1. Ta in Im-3m, Re on Ta's site: DFT-r2SCAN relaxation volume (216-site supercell) -4.4 Å³, distance from the defect atom to the nearest Ta atom 2.79 Å, Bader charge of the Re defect atom -1.56 e
2. the aqueous cleavage of the Ge-Si bond of Ge(SiH3)(OH)2-SiH3 (a cluster model of SiGe) by acid hydrolysis with H3O⁺, 3 further explicit waters, etchant at 1 mol/L, an alternative to the lowest path found, dissociative path: ωB97M-V/C-PCM//B3LYP-D4 (remark: this method missed its lab check; rough, as a constrained structure stands in for a saddle; probably too high, as the hydronium must stay beside the bond; ωB97M-V's barriers for Ge and SiGe are far above those from measured etch rates) Gibbs energy barrier at 25 °C (largest rise from the reactants or any minimum reached first) 203.7 kJ/mol